DFT results

SCAN run on Cd2Hg2SeTe3 (#6) (remark: doubtful: it includes the strain energy of another functional's geometry) finished: formation energy per atom = -0.33 eV atom⁻¹